Simulation summary

HISS run on N vacancy near the Si3N4/GaN interface, polar faces of GaN, 3.3 Å into the GaN from interface 2, the N face, (000-1), of GaN against Si3N4, at a site bonded to 4 Ga (remark: one site in one model; a metastable level in HSE06; the same calculation in HSE06 missed its lab check) finished: transition level above valence band of GaN (+3/+2) = 1.05 eV, transition level above valence band of GaN (+2/+1) = 1.04 eV
TASK run on O vacancy near the SiO2/GaN interface, polar faces of GaN, 5.9 Å into the amorphous SiO2 from interface 2, the N face, (000-1), of GaN against SiO2, at a site bonded to 2 Si (remark: one site in one model; includes a wider rearrangement of the stack; not converged with the cell's size; the same calculation in HSE06 missed its lab check) finished: transition level above valence band of GaN (+2/0) = 2.22 eV
HSE06 run on a Ga vacancy near the interface of Al2O3 on GaN(0001), 4.2 Å into the GaN from interface 2, the N face, (000-1), of GaN against Al2O3, at a site bonded to 4 N (remark: one site in one model; the defect moves or rebonds away from this site; includes a wider rearrangement of the stack; not converged with the cell's size; this method missed its lab check) finished: transition level above valence band of GaN (+3/0) = 1.06 eV, transition level below conduction band of GaN (+3/0) = 2.15 eV, transition level above valence band of amorphous Al2O3 (+3/0) = 2.54 eV, transition level below conduction band of amorphous Al2O3 (+3/0) = 2.90 eV
HSE06 run on an N vacancy with added H near the interface of pseudomorphic Al0.25Ga0.75N on GaN(0001), 1.6 Å into the GaN from interface 1, the Ga face, (0001), of GaN against Al0.25Ga0.75N (remark: one site in one model; a metastable level; its depth differs with its charge; this method missed its lab check) finished: transition level above valence band of GaN (+1/0) = 2.05 eV